Calculated properties

shorted metal-ferroelectric-metal structure of Pca2_1 Hf₀.₅Zr₀.₅O₂(001) with Mo(110) as top and bottom electrodes, 8 cation planes thick, ordered alloy, bcc Mo strained to fit the film, abrupt single-domain model, polarization counted from cubic fluorite, with Pt in place of the metal of the electrode's first plane at its top interface, polarized toward the top interface, planes counted from the interface that the polarization points away from
functional: r2SCAN+rVV10
remark: not checked against measurements; an electrode reconstructed
out-of-plane polar offset Δz(cation–anion) at cation plane 2: 0.33 angstrom
out-of-plane polar offset Δz(cation–anion) at cation plane 3: 0.35 angstrom
out-of-plane polar offset Δz(cation–anion) at cation plane 4: 0.35 angstrom
out-of-plane polar offset Δz(cation–anion) at cation plane 5: 0.36 angstrom
out-of-plane polar offset Δz(cation–anion) at cation plane 6: 0.37 angstrom
out-of-plane polar offset Δz(cation–anion) at cation plane 7: 0.38 angstrom

a shorted capacitor of polar (Pca21) Hf0.5Zr0.5O2 (001) between Ti-ended TiN(111) electrodes, 8 cation planes thick, ordered alloy, rock-salt TiN strained to fit the film, single domain, polarization counted from cubic fluorite, with Sn in place of all the outermost cations at its top interface, polarized toward the top interface, planes counted from the interface that the polarization points away from
functional: r2SCAN+rVV10
remark: not checked against measurements; an interface reacted
out-of-plane polar offset Δz(cation–anion) at cation plane 2: 0.31 angstrom
out-of-plane polar offset Δz(cation–anion) at cation plane 3: 0.32 angstrom
out-of-plane polar offset Δz(cation–anion) at cation plane 4: 0.32 angstrom
out-of-plane polar offset Δz(cation–anion) at cation plane 5: 0.33 angstrom
out-of-plane polar offset Δz(cation–anion) at cation plane 6: 0.33 angstrom
out-of-plane polar offset Δz(cation–anion) at cation plane 7: 0.33 angstrom

a shorted capacitor of polar (Pca21) Hf0.5Zr0.5O2 (001) between O-ended RuO2(100) electrodes, 8 cation planes thick, ordered alloy, rutile RuO2 strained to fit the film, abrupt single-domain model, polarization counted from cubic fluorite, with 1/2 O removed and 1/2 F added for each outermost cation at its top interface, polarized toward the top interface, planes counted from the interface that the polarization points away from
functional: r2SCAN+rVV10
remark: not checked against measurements; an electrode reconstructed
out-of-plane polar offset Δz(cation–anion) at cation plane 2: 0.16 angstrom
out-of-plane polar offset Δz(cation–anion) at cation plane 3: 0.21 angstrom
out-of-plane polar offset Δz(cation–anion) at cation plane 4: 0.22 angstrom
out-of-plane polar offset Δz(cation–anion) at cation plane 5: 0.22 angstrom
out-of-plane polar offset Δz(cation–anion) at cation plane 6: 0.22 angstrom
out-of-plane polar offset Δz(cation–anion) at cation plane 7: 0.22 angstrom

shorted MIM capacitor with a wurtzite Al₀.₆₇Sc₀.₃₃N(0001) dielectric and Pt(111) electrodes, 8 cation planes thick, ordered alloy with zigzag chains of the rarer cation, fcc Pt strained to fit the film, abrupt single-domain model, with 1 N removed and 1 O added for each outermost cation at its top interface, polarized away from the top interface, planes counted from the interface that the polarization points away from
functional: r2SCAN+rVV10
remark: not checked against measurements
out-of-plane polar offset Δz(cation–anion) at cation plane 2: 0.52 angstrom
out-of-plane polar offset Δz(cation–anion) at cation plane 3: 0.53 angstrom
out-of-plane polar offset Δz(cation–anion) at cation plane 4: 0.52 angstrom
out-of-plane polar offset Δz(cation–anion) at cation plane 5: 0.52 angstrom
out-of-plane polar offset Δz(cation–anion) at cation plane 6: 0.52 angstrom
out-of-plane polar offset Δz(cation–anion) at cation plane 7: 0.52 angstrom

shorted metal-ferroelectric-metal structure of Pca2_1 Hf₀.₅Zr₀.₅O₂(001) with Cr(110) as top and bottom electrodes, 8 cation planes thick, ordered alloy, bcc Cr strained to fit the film, abrupt single-domain model, polarization counted from cubic fluorite, polarized from bottom to top, with one O moved from the film's outermost layer into the electrode at the bottom interface, one per 79 Å², neutral cell, planes counted from the interface that the polarization points away from
functional: r2SCAN+rVV10
remark: not checked against measurements; the electrode is strained by up to 5.4%
out-of-plane polar offset Δz(cation–anion) at cation plane 2: 0.31 angstrom
out-of-plane polar offset Δz(cation–anion) at cation plane 3: 0.31 angstrom
out-of-plane polar offset Δz(cation–anion) at cation plane 4: 0.31 angstrom
out-of-plane polar offset Δz(cation–anion) at cation plane 5: 0.31 angstrom
out-of-plane polar offset Δz(cation–anion) at cation plane 6: 0.32 angstrom
out-of-plane polar offset Δz(cation–anion) at cation plane 7: 0.33 angstrom

polar Pca2_1 ZrO₂(001) slab between the Ti faces of two TiN(111) electrodes shorted together, 8 cation planes thick, rock-salt TiN strained to fit the film, abrupt single-domain model, polarization counted from cubic fluorite, with 1/2 N added for each outermost cation at its top interface, polarized away from the top interface, planes counted from the interface that the polarization points away from
functional: r2SCAN+rVV10
remark: not checked against measurements
out-of-plane polar offset Δz(cation–anion) at cation plane 2: 0.22 angstrom
out-of-plane polar offset Δz(cation–anion) at cation plane 3: 0.24 angstrom
out-of-plane polar offset Δz(cation–anion) at cation plane 4: 0.25 angstrom
out-of-plane polar offset Δz(cation–anion) at cation plane 5: 0.25 angstrom
out-of-plane polar offset Δz(cation–anion) at cation plane 6: 0.24 angstrom
out-of-plane polar offset Δz(cation–anion) at cation plane 7: 0.23 angstrom